LaRh3B in Pm-3m, (110) surface | r2SCAN+rVV10 | work function 3.4 eV
CaHIO in Pnma, No. 62 | r2SCAN+rVV10 | magnetic moment 0.0 μB/atom
Ir3LaZn2 in P6/mmm, No. 191 | DFT (PBE) | density 13.18 g/cm³ | energy above competing phases 14 meV/atom | cohesive energy 5.18 eV/atom | states at Fermi level 0.77 per eV per atom
1T-germanium diiodide, (0001)-oriented surface | r2SCAN+D4 | ionization potential 6.0 eV
AsBaNi in P2_1/c, No. 14 | r2SCAN meta-GGA | density 6.16 g/cm³ | energy above competing phases -20 meV/atom | cohesive energy 4.10 eV/atom
AuCuO3 in Cc, No. 9, (110)-oriented surface | r2SCAN+rVV10 | surface energy 1.1 J/m2
ZnTe, doped with 10^17.62 cm⁻³ P, grown at 1000 °C with anion share 0.31 | VASP (PBEsol) (remark: in holes, at the solubility limit) | log10 of the doping limit per cm³ 20.28
cadmium(II) chloride in R-3m, No. 166 | DD-RSH-CAM with spin-orbit coupling | theoretical excess of the least direct gap over the band gap by DD-RSH-CAM 0.16 eV
AgLi3O2 in Ibam, No. 72 | r2SCAN meta-GGA | electronic permittivity by r2SCAN 4.24
AgLuS2 in I4_1md, No. 109 | HSE06 hybrid DFT | theoretical least direct gap 3.21 eV
O6UW in R-3, No. 148 | HSE06 hybrid DFT | theoretical least direct gap 3.30 eV
double perovskite barium lutetium tantalate | r2SCAN meta-GGA | density 8.19 g/cm³ | energy above competing phases -100 meV/atom | cohesive energy 6.83 eV/atom